According to DD-PBE0 on HSE06 geometries, the F_C–N_i center in 4H-SiC [P6_3mc] (4H crystal, hexagonal (h) carbon lattice site, Q = +1, electron spin 1/2, roughly Cs defect geometry) (remark: a lower, rearranged state exists) has a net spin on all the C atoms of 0.21 electrons, a net spin on all the F atoms of 0.09 electrons, a net spin on all the N atoms of 0.66 electrons and a net spin on all the Si atoms of 0.04 electrons.